## GaMn7N (space group P4mm)
DFT-r2SCAN results
density: 6.40 g/cm³
energy above competing phases: 17 meV/atom
cohesive energy: 3.59 eV/atom
states at Fermi level: 0.57 per eV per atom

## ZrSiO4 (space group I4_1/amd)
an optimally tuned hybrid with spin-orbit coupling results
computed band gap: 7.6 eV
expt.: band gap 6.5 eV (body-centred tetragonal, approximate experimental value)

## Ta2Se (space group P4/nmm)
DFT-r2SCAN results
bulk modulus: 65 GPa

## Rb2SHI (space group P2_1/m)
r2SCAN+rVV10 results
magnetic moment: 0.0 μB/atom

## CaAs2O6 (space group P-31m)
DFT-HSE06 results
computed band gap: 5.7 eV

## Mg3TeO6 (space group R-3), (11-20) surface
DFT-r2SCAN results
surface energy: 1.3 J/m2

## AlGaCu2S4 (space group I-4), (101) facet
r2SCAN+rVV10 results
semilocal electron affinity: 3.63 eV
semilocal ionisation energy: 5.49 eV

## InCd6Li12 (space group R-3)
DFT-r2SCAN results
magnetic moment: 0.0 μB/atom

## PdCa3P2 (space group Pnma)
DFT-r2SCAN results
remark: another defect is cheaper
energy of the cheapest swap of two unlike atoms: 3.08 eV

## MnZnO3 (space group R-3), (01-12) facet, against: CdTe
band alignment (HSE06, as a correction to r2SCAN+rVV10) results
barrier for electrons from CdTe by HSE06: 0.08 eV
barrier for holes from CdTe by HSE06: 1.73 eV
limiting barrier from CdTe by HSE06: 0.08 eV

## SnAs2 (space group Pa-3)
r2SCAN+rVV10 results
shear modulus: 26 GPa
Young's modulus: 68 GPa

## CuGeSiP3 (space group Cm), (11-1) facet
DFT-PBEsol results
surface energy: 0.8 J/m2

## In2Ca5Sb6 (space group Pbam)
DFT-HSE06 results
computed band gap: 0.7 eV
expt.: optical gap 0.64 eV (Ca5Ga2As6 type, optical absorption)

## MnCuGa (space group P63/mmc)
DFT-r2SCAN results
volume: 14 Å³/atom

## CdMg4S5 (space group P3m1), (11-20) facet
the study of adsorption in HSE06+D4 (starting from r2SCAN+rVV10's structures) results
adsorption energy of CO by HSE06+D4: -0.56 eV

## SnCd8Mg7Se8S8 (space group Cm)
HSEsol results
formation energy: -1.0 eV/atom